{"formula": "F_Se point defect in suspended monolayer 1T-SnSe2", "xc": "rev-vdW-DF2", "remark": "a shallow level, mostly set by the cell's size; depends on the cell's size; such values missed their lab check", "donor level (+1/0) above Ev [eV]": 0.39, "donor level (+1/0) below Ec [eV]": 0.33, "position of the +1/0 defect transition level relative to E_vac [eV]": -5.79}
{"formula": "H-loss step CH3CH2CH2CH* → CH3CH2CH2C* + H* on the ScSi(010) slab (Sc/Si-terminated, bulk cell edges c < a < b)", "xc": "RPBE//rev-vdW-DF2", "remark": "not checked against measurements; the program warned about an electronic state", "reaction energy with each species adsorbed separately [eV]": -0.17}
{"formula": "hydroxylated m-ZrO2(-111) surface (4.5 bridging OH/nm²)", "case": "reaction C6H6N* + H2 → aniline + H* at a full inhibitor layer of aniline (bound by aniline + OH* → C6H6N* + H2O; 2.3 per nm²), lateral cell area: 1.33 nm²", "xc": "ωB97M-V//r2SCAN+rVV10", "remark": "r2SCAN+rVV10 missed its lab check on layers' densities and losses", "activation barrier from the adsorbed state [eV]": 1.02, "transition-state energy relative to the separated reactants [eV]": 0.93, "E(adsorbed products) − E(separated reactants) [eV]": 0.54, "energy of the separated products relative to the separated reactants [eV]": 1.80, "energy required to desorb the gaseous product [eV]": 1.27}
{"formula": "In-Ga-O in the amorphous phase (In:Ga at. ratio 3:1)", "case": "O atom (neighbours Ga at 1.82 Å (which has 4 O), In at 2.06 Å (5 O), In at 2.22 Å (6 O)), melt-quench model no. 4, without defects, 1 eV smearing, energy calibration from the experimental ZnO peak position", "xc": "r2SCAN with half a core hole", "remark": "not checked against measurements; a learned potential made the glass", "absolute height of the 1st of 3 peaks in the oxygen K-edge absorption spectrum [Mb]": 1.03, "maximum cross-section σ_max of O K-edge absorption peak 2 of 3 [Mb]": 0.70, "O K-edge NEXAFS cross section at the 3rd of 3 maxima [Mb]": 0.74}
{"formula": "TiAl3", "sg": "I4/mmm, tetragonal", "case": "one Cl atom captured by the Ti monovacancy, Cl with 3 Ti and 9 Al neighbors, one Al leaving its site to form the antisite Al_Ti", "xc": "r2SCAN", "remark": "not checked against measurements", "ZPE-uncorrected E_bind(Cl_i–vacancy) with attraction taken as positive [eV]": 3.30, "E_bind(Cl_i–vacancy) incl. ZPE (attraction positive) [eV]": 3.32}
{"formula": "pre-reaction complex of the gas-phase reaction HfI4 + Si(CH3)(OSiH3)3 → Hf(CH3)I3 + SiI(OSiH3)3", "case": "singlet; second reactant: a molecular model of a methyl; surface modeled: a low-k organosilicate", "xc": "ωB97X-D3(BJ)", "Si–I distance (bond formed in the reaction) [Å]": 3.74, "MBO of the Si–I bond that forms in the reaction": 0.00}
{"formula": "hydrogenated amorphous silicon carbonitride (SiCN:H) with 39% H (modelled as Si36N22C28H54)", "case": "reaction Si-H + H2O → Si-OH + H2 of one molecule with one Si-H bond, at one 1.49 Å bond picked as typical, with the attacked Si bonded to 1 H, 1 N and 2 C, and the leaving H to 1 Si", "xc": "rev-vdW-DF2 on r2SCAN+rVV10 geometries", "remark": "the same calculation in r2SCAN+rVV10 missed its lab check on reaction energies; the glass is a bond-switching model", "energy change on reaction (starting from the free gas and the empty glass, by-product lost to the gas phase, negative if energetically favoured) [eV]": -0.88}
{"formula": "Rh", "sg": "Fm-3m, cubic", "case": "substitutional Ni dopant", "xc": "RPBE", "remark": "the same calculation in PBEsol missed its lab check", "triply degenerate eigenvalue of the elastic dipole tensor (> 0 for dilatation of the crystal) [eV]": -3.7}
{"formula": "Bi at the Σ5 (310)[001] symmetric tilt grain boundary in fcc Au", "case": "one solute atom per 0.54 nm²", "xc": "PBEsol", "remark": "the same calculation in r2SCAN missed its lab check", "min E_seg vs. substitutional solute in bulk Au (E_seg < 0: segregation favored) [eV]": -1.03}
{"formula": "bare Si0.5Ge0.5(100) in the p(2×2) buckled-dimer reconstruction", "case": "reaction Ge2H6 → GeH3* + GeH3*, lateral cell area: 1.22 nm²", "xc": "r2SCAN+rVV10", "remark": "one random arrangement of the alloy", "d(Ge–Si) of the new bond in the product [Å]": 2.38, "length of the new Ge-Ge bond in the product [Å]": 2.42}
{"formula": "C2H4 adsorbed on non-crystalline SiO2 after drying, with strained, exposed Si atoms and 1.4 free OH per square nanometre", "case": "coverage 0.69 per nm², reacted: 1 of its C on 1 Si, 1 of its C on 1 O, inserted into a surface bond, and in the surface 1 Si-O bond opened", "xc": "ωB97M-V//r2SCAN+rVV10", "remark": "the same calculation in r2SCAN+rVV10 missed its lab check; one small patch, and a learned potential made the glass; the surface is metastable, as it has a lower form; other products may be lower", "reactive adsorption energy E_ads vs. gas-phase adsorbate (more negative = stronger binding) [eV]": -1.64}
{"formula": "bare WC(0001), ending in W", "case": "reaction [C6H5N]H* + Ru(EtCp)2 → [C6H5N]Ru(EtCp)* + EtCpH (Ru(EtCp)2 = bis(ethylcyclopentadienyl)ruthenium) at a full inhibitor layer of aniline (bound by aniline → C6H6N* + ½ H2; 3.4 per nm²), 0.88 nm² supercell, gas pressure 10 Pa", "xc": "transition-state theory on rev-vdW-DF2//r2SCAN+rVV10", "remark": "not checked against measurements; crowded by its periodic images; the product can fall back, so it assumes a further step that takes 1 s; with estimated vibrations", "log10 of the net rate per site in s⁻¹ at 150 °C, ignoring competing reactions": -16.5, "log10 of the net rate per site in s⁻¹ at 250 °C, ignoring competing reactions": -16.0, "log10 of the net rate per site in s⁻¹ at 350 °C, ignoring competing reactions": -13.7}
{"formula": "zinc-blende GaAs", "sg": "F-43m, cubic", "case": "Sr incorporated on the Ga sublattice, off-centre Sr configuration, q = -1, n_def = 1 × 10^20 cm^-3, phonon–electron scattering omitted", "xc": "r2SCAN + T-matrix and Boltzmann transport", "remark": "this method missed its lab check on dopants that give free carriers; the defect's scattering is probably a little low; rough, as an atom is too loosely held to be harmonic", "decrease in the lattice contribution to the thermal conductivity at 300 K [%]": 61, "increase in inverse thermal conductivity at 300 K [m K/kW]": 37}
{"formula": "reaction of Si(OCH3)4 with Si2H6 to form CH3OSi(OCH3)(SiH3)OCH3 and SiH3OCH3 in the gas phase", "xc": "PBE0-D3(BJ)//ωB97X-D3(BJ)", "remark": "not checked against measurements", "ΔH‡(298 K) relative to separated reactants on the singlet surface [kJ mol⁻¹]": 169.6}
{"formula": "aqueous reaction HCl + [Si(OH)3(OAl(OH)3)]⁻ → Si(OH)4 + [AlCl(OH)3]⁻", "case": "un-ionized molecules at 1 M in pure water, without explicit solvation", "xc": "ωB97M-V/C-PCM//B3LYP-D4", "remark": "checked against only a few measurements", "ΔrG(25 °C) [kJ mol⁻¹]": -24.4}
{"formula": "*Si2H6 → *SiH3SiH2 + *H on (CH3)3CN*-precovered Mo(110), 2.9 (CH3)3CN* nm⁻²", "case": "simulation cell of 1.75 nm² in the surface plane", "xc": "r2SCAN+rVV10//rev-vdW-DF2", "remark": "the same calculation in rev-vdW-DF2 missed its lab check on clean surfaces' barriers; an adsorbed state may be short-lived; the saddle is mainly another motion than the bond's breaking", "Ea of the reverse step, with the products adsorbed apart as the reference [eV]": 3.33}
{"formula": "reaction Al(CH3)3* → Al(CH3)2* + CH3* on Al/Ni-terminated NiAl(110) precovered with 7.5 CH3 per nm²", "case": "simulation cell of 0.94 nm² in the surface plane", "xc": "RPBE//rev-vdW-DF2", "remark": "the barrier may be too high, as the path starts above the reactants' lowest state; the saddle has no imaginary mode on a rigid slab", "apparent activation energy relative to the gas-phase reactant [eV]": 2.35}
{"formula": "gas-phase dissociation TiCl3(OMe) → TiCl3 + OCH3", "xc": "ωB97M-V//ωB97X-D3(BJ)", "remark": "not checked against measurements; unsure, as CCSD(T) disagrees", "bond cleavage energy at 0 K [eV]": 3.81}
{"formula": "Si", "sg": "Fd-3m, cubic", "case": "ordered substitutional alloy with Be occupying 1/16 of the Si sites, neutral Si15Be supercell, space group F-43m, uniaxial tension along [111], all other stress components relaxed", "xc": "r2SCAN", "lateral strain ε_lat normal to the plane containing the load axis and [1-10] at 15% longitudinal tensile strain [%]": -2.6, "lateral strain ε_lat normal to the plane containing the load axis and [1-10] at 17.5% longitudinal tensile strain [%]": -2.8, "lateral strain ε_lat normal to the plane containing the load axis and [1-10] at 20% longitudinal tensile strain [%]": -2.9, "lateral strain ε_lat normal to the plane containing the load axis and [1-10] at 22.5% longitudinal tensile strain [%]": -3.1, "lateral strain ε_lat normal to the plane containing the load axis and [1-10] at 25% longitudinal tensile strain [%]": -3.2}
{"formula": "m-HfO2", "case": "Li incorporated on the Hf sublattice, spin magnetic moments of 3 and 2 μB in charge states +2 and +1, respectively", "xc": "HSE06", "remark": "the same atoms are lower as another defect; the spin is unsure", "configuration-coordinate difference ΔQ between the q = +2 and q = +1 equilibrium geometries [amu^½ Å]": 3.18, "largest atom displacement on changing charge state, +2/+1 [Å]": 0.14}
{"formula": "amorphous mixed oxide of indium, gallium and zinc in the atomic proportions 4:2:3", "case": "In atom (neighbours O at 2.14, 2.19, 2.19, 2.19, 2.21 and 2.22 Å; nearest metal Zn at 3.28 Å; 3.43 Å from the defect) at interstitial H (charge 0; as H on metal; nearest metals Zn at 1.8 Å, In at 2.0 Å, Zn at 3.1 Å, In at 3.1 Å and Zn at 3.1 Å)", "xc": "LAK on r2SCAN geometries", "remark": "a learned potential made the glass; the structure isn't a minimum in HSE06; this form is never the stable one in HSE06", "s-orbital spin population in the atom's PAW sphere [electrons]": -0.002, "p-electron spin moment of the atom within its PAW sphere [electrons]": -0.002, "d-orbital spin population in the atom's PAW sphere [electrons]": 0.000}
{"formula": "reaction HCHO(g) → 1/2 CO2(g) + 1/2 CH4(g)", "xc": "rev-vdW-DF2", "remark": "not checked against measurements", "ΔE_elec of reaction [eV]": -1.35, "free energy of reaction, ΔGr, at 200 °C and a partial pressure of 1 bar for each gas [eV]": -1.21, "free energy of reaction, ΔGr, at 300 °C and a partial pressure of 1 bar for each gas [eV]": -1.19, "free energy of reaction, ΔGr, at 400 °C and a partial pressure of 1 bar for each gas [eV]": -1.17}
{"formula": "solid In(C7H14NOS)3 (C7H14NOS has SMILES CC(C)N(C(=O)[S-])C(C)C)", "case": "molecular crystal, SG P-1, 2 f.u./primitive cell", "xc": "r2SCAN-D4//rev-vdW-DF2", "remark": "the same calculation in rev-vdW-DF2 missed its lab check on differences between like compounds", "sublimation energy at 0 K without ZPE [kJ mol⁻¹]": 167.3, "subl. enthalpy (298 K) [kJ mol⁻¹]": 163.9, "change in D4 dispersion energy on sublimation (static, gas minus crystal) [kJ mol⁻¹]": 111.1}
{"formula": "the gas-phase reaction GaF(OH)2 → Ga(OH)2 + F", "xc": "PBE0-D3(BJ)", "remark": "not checked against measurements", "bond-breaking enthalpy at 298 K [kJ mol⁻¹]": 503.9, "ΔS of reaction at T = 298 K and p = 1 bar [J/(mol K)]": 137}
{"formula": "Si at the Σ5 (310)[001] symmetric tilt grain boundary in bcc W", "case": "substituting on the most compressed W site, one solute atom per 0.79 nm²", "xc": "r2SCAN", "remark": "this method missed its lab check", "solute segregation energy, referenced to a substitutional site in bulk W (negative values favour segregation) [eV]": -0.01}
{"formula": "gas-phase reaction Ta((CH3)3CN)(N(CH3)2)3 + H2O → Ta((CH3)3CNH)(N(CH3)2)3(OH)", "xc": "transition-state theory with Eckart tunneling on PW6B95-D3(BJ)//ωB97X-D3(BJ)", "remark": "not checked against measurements; may be far slower at low pressure", "log₁₀ of the rate coefficient in cm³ molecule⁻¹ s⁻¹ at 100 °C in the high-pressure limit": -15.9, "log₁₀ of the rate coefficient in cm³ molecule⁻¹ s⁻¹ at 200 °C in the high-pressure limit": -15.4, "log₁₀ of the rate coefficient in cm³ molecule⁻¹ s⁻¹ at 300 °C in the high-pressure limit": -15.0, "log₁₀ of the rate coefficient in cm³ molecule⁻¹ s⁻¹ at 400 °C in the high-pressure limit": -14.7}
{"formula": "the reaction Al(CH3)2Cl* → Al(CH3)2* + Cl* on Al/Co-terminated CoAl(110)", "xc": "optB88-vdW//rev-vdW-DF2", "remark": "this method puts whole depositions too far uphill", "reaction energy with each species adsorbed separately [eV]": -0.14}
{"formula": "underdense amorphous InGaZnO4 of density 4.75 g/cm³", "case": "In atom (bonded to 5 O at 2.05 to 2.42 Å), no defects, quench #7", "xc": "r2SCAN", "remark": "such values missed their lab check, which had only other elements; a learned potential made the glass", "QCC C_Q for In-115 [MHz]": 427, "asymmetry ηQ of the quadrupole coupling tensor": 0.39}
{"formula": "β-Si3N4(0001) with 6.0 surface NH2 and 6.0 surface NH species per square nanometre", "case": "reaction N-H* + ZrCp(NMe2)3 → N-Zr(C5H5)(NMe2)2* + HNMe2 (first ligand exchange), 1.50 nm² slab cell", "xc": "r2SCAN+rVV10", "remark": "this method missed its lab check on barriers; includes a rearrangement after desorption", "overall energy barrier including desorption (largest rise from any state to a later one) [eV]": 1.08}
{"formula": "aqueous [Cu(C2H3O2)2]⁻ ion", "case": "linear, singlet, ligand bound by 2 carboxyl O; ligand, in any protonation state: acetate", "xc": "B3LYP-D4/C-PCM with no outer waters", "zero-point energy (ZPE) [kJ mol⁻¹]": 262.8, "co-ordination number of the copper centre": 2}
{"formula": "one Mg atom replacing one Si atom 6.1 Å under the Si-terminated (111) face of CoSi2", "xc": "RPBE on rescaled rev-vdW-DF2 geometries", "remark": "the same calculation in rev-vdW-DF2 missed its lab check on pure metals; the thin clean slab is slightly more stable with its upper planes slid", "substitution energy of Mg for Si relative to bulk Mg and bulk Si [eV]": 1.23}
{"formula": "a-SiBCN (8 at.% H, Si28B24N54C8H10 supercell)", "case": "one HF molecule, migration bottleneck in a single cell, within a ring of 5 Si, 4 B, 1 C and 8 N, nearest atom of the unperturbed glass 1.73 Å from the center, F–H the shortest contact at 1.79 Å", "xc": "rev-vdW-DF2 on r2SCAN+rVV10 geometries", "remark": "not checked against measurements; the glass is a bond-switching model; for the intact gas, which may also react with the glass", "permeation barrier (highest point on the lowest-barrier path through the glass, relative to the free gas) [eV]": -0.07, "activation energy for diffusion, from the most stable site to the top of the easiest path through the glass [eV]": 0.77}